First-principles data

Te-doped polar orthorhombic ZrO$_2$ (Pca2₁) with Te on 3.12% of cation sites, unstressed, disorder represented by a single Zr$_{31}$TeO$_{64}$ quasirandom cell by r2SCAN (remark: not checked against measurements) → lattice constant a 5.298 Å, lattice constant b 5.080 Å, lattice constant c 5.103 Å
rutile TiO$_2$ with 2 Er_Ti and 1 V_O per 8-f.u. cell, lowest-energy configuration found, zero stress, space group Imm2, ideal rutile axes a ≤ b by LDA (remark: not checked against measurements) → lattice constant a 4.682 Å, lattice constant b 4.682 Å, lattice constant c 3.093 Å, volume per formula unit 33.76 Å³, largest deviation of a cell angle from 90° 5.3 degrees
Ti-doped polar orthorhombic Hf$_{0.5}$Zr$_{0.5}$O$_2$ (Pca2₁) with Ti on 6.25% of cation sites, (111) epitaxial film, -2% biaxial strain, alloy modeled by one Hf$_{15}$Zr$_{15}$Ti$_2$O$_{64}$ SQS by r2SCAN (remark: not checked against measurements) → lattice constant a 5.210 Å, lattice constant b 4.996 Å, lattice constant c 5.031 Å
cubic zinc-blende Ga$_{0.75}$Sc$_{0.25}$N with 8.33% of the cations substituted by Y, unstressed, disorder represented by a single Ga$_{32}$Sc$_{12}$Y$_4$N$_{48}$ quasirandom cell by PBEsol (remark: not checked against measurements) → lattice constant a 4.645 Å
wurtzite-structure ZnO containing 4.17 at.% lithium and 4.17 at.% scandium relative to total cations, unstressed, disorder represented by a single Zn$_{44}$Li$_2$Sc$_2$O$_{48}$ quasirandom cell by LDA (remark: not checked against measurements) → lattice constant a 3.195 Å, lattice constant c 5.139 Å
cubic zinc-blende Al$_{0.75}$Sc$_{0.25}$N with 8.33% of the cations substituted by Gd, unstressed, disorder represented by a single Al$_{32}$Sc$_{12}$Gd$_4$N$_{48}$ quasirandom cell by r2SCAN (remark: not checked against measurements) → lattice constant a 4.573 Å
a (001) superlattice of rutile TiO2 and SiO2, 2 and 1 cation planes in turn, stress-free, space group P21/c, the ideal rutile cell's axes a ≤ b by LDA (remark: not checked against measurements) → lattice constant a 4.418 Å, lattice constant b 4.419 Å, lattice constant c 2.850 Å, volume per formula unit 27.82 Å³, largest deviation of a cell angle from 90° 0.1 degrees
zinc blende GaN with Zn on 16.7% of the cation sites and Ta on 8.33% of the cation sites, stress-free, one quasi-random Ga36Zn8Ta4N48 cell by r2SCAN (remark: not checked against measurements) → lattice constant a 4.548 Å